the reaction 1/2 [RhCl(CO)2]2(g) + 1/2 [AlCl3]2(g) + 2 H2(g) → RhAl(s) + 2 CO(g) + 4 HCl(g) was studied in rev-vdW-DF2 (remark: this method missed its lab check, putting depositions too far uphill), where its free energy of reaction, ΔG$_r$, at 300 °C and a partial pressure of 1 bar for each gas equals 0.57 eV and its free energy of reaction, ΔG$_r$, at 400 °C and a partial pressure of 1 bar for each gas equals 0.15 eV.